Calculated properties

crystal & case & functional & remark & result \\
\hline
hydroxylated β-Ga2O3(010), with 5.8 terminal OH and 5.8 bridging OH per nm² & O atom (in C2H5O; bonded to C, and to Ga of the surface; accepting an H bond from O) of the adsorbed product of the step OH* + EtOH → OEt* + H2O, coverage 0.73 per nm² & r2SCAN on r2SCAN+rVV10 geometries & the product may have lower forms & Bader atomic charge q(O) in the electronic ground state -1.24 e; q$_{Bader}$(O) with the core hole (hole charge included) -0.73 e; extra electrons in the adsorbate's Bader volumes with the core hole relative to the ground state (overestimate of charge transfer) 0.28 \\
amorphous HfO$_{2}$ with 6.7 OH groups/nm² & surface O atom (bonded to H and 3 Hf; donating an H bond to Cl; 2.5 Å below the adsorbate-free surface's top heavy atom) beside intact adsorbed SiMeCl3, surface coverage 0.84 nm⁻² & r2SCAN on r2SCAN+rVV10 geometries & one small patch, and a learned potential made the glass; at best metastable, as a reacted form is lower; a bond of the surface opens & Bader atomic charge q(O) in the electronic ground state -1.38 e; q$_{Bader}$(O) with the core hole (hole charge included) -0.89 e \\
(101)-oriented α-cristobalite SiO$_{2}$ with a single-silanol surface concentration of 4.9 × 10¹⁴ cm⁻² & surface O atom (bonded to Si, and to Hf of the adsorbate; 0.4 Å below the adsorbate-free surface's top heavy atom) beside the adsorbed product of the step O-Hf(NEtMe)3* + O → O-HfO(NEtMe)2* + NEtMe (earlier: Hf(NEtMe)4 binds at O-H and loses NEtMe as HNEtMe), surface coverage 0.61 nm⁻² & r2SCAN on r2SCAN+rVV10 geometries & the product may have lower forms & Bader atomic charge q(O) in the electronic ground state -1.49 e; q$_{Bader}$(O) with the core hole (hole charge included) -0.84 e \\
rutile (TiO$_{2}$) & tantalum on the titanium site, in the q = +1 charge state & r²SCAN & - & mean QTAIM charge q(O) of 6 atoms 2.0 Å from the centre of the defect -1.20 e; mean QTAIM charge q(Ti) of 2 atoms 3.0 Å from the centre of the defect 2.34 e; mean QTAIM charge q(O) of 6 atoms 3.5 Å from the centre of the defect -1.17 e; Q_O (Bader, single atom at r = 3.6 Å from the defect centre) -1.17 e; Q_Ti (Bader, single atom at r = 4.6 Å from the defect centre) 2.34 e; mean QTAIM charge q(O) of 3 atoms 4.6 Å from the centre of the defect -1.16 e \\